formula; space group; case; theory; remark; theoretical electronic band gap [eV]
C12H12Br4CuN2; P-1; +1.6% (100) biaxial strain; r2SCAN+rVV10; doubtful: a missing or small moment may come from starting with too little spin, or none; 0.00